DFT results

| crystal | system | method | remark | result |
|---|---|---|---|---|
| pair of neutral Ag and Cd atoms in vacuum | lowest-energy state found, zero impact parameter, as a function of c.m. collision energy | scalar-relativistic MP2 | not checked against measurements | internuclear separation at closest approach for E = 1 eV 2.126 Å; internuclear separation at closest approach for E = 3 eV 1.968 Å; internuclear separation at closest approach for E = 10 eV 1.739 Å; internuclear separation at closest approach for E = 30 eV 1.502 Å; internuclear separation at closest approach for E = 300 eV 0.962 Å |
| Cl + Cl system (two neutral atoms in free space) | lowest-energy state found, zero impact parameter, as a function of c.m. collision energy | scalar-relativistic PBE0 | not checked against measurements | internuclear separation at closest approach for E = 1000 eV 0.4397 Å; internuclear separation at closest approach for E = 3000 eV 0.2782 Å |